| Crystal | Case | Theory | Remark | Result |
|---|---|---|---|---|
| transition state of the gas-phase reaction Al(CH3)3 + Si(OH)3(Si(OH)3) → Al(Si(OH)3)(CH3)2 + Si(OH)3(CH3) | singlet path, step 2 of 2; second reactant: a molecular model of an oxygen vacancy, which is an Si-Si bond; surface modeled: silica | ωB97X-D3(BJ) | another of the model's groups binds in the highest saddle, which may lie too low | Si-C distance (bond that the reaction forms) 1.89 Å; Si-C Mayer bond order (bond that the reaction forms) 1.08 |
| β-Si₃N₄(0001) surface terminated with 6.0 OH nm⁻² and 6.0 NH nm⁻² | reaction OH* + BuSH → SBu* + H2O (BuSH = butanethiol), surface cell area 1.50 nm² | ωB97M-V//r2SCAN+rVV10 | not checked against measurements; the slab has a lower form | reaction energy (from the separated reactants to the adsorbed products) 0.30 eV; reaction energy (from the separated reactants to the separated products) 0.73 eV; reaction energy (from the separated reactants to the separated products, with the surface annealed) 0.34 eV; desorption energy of the gaseous product 0.43 eV |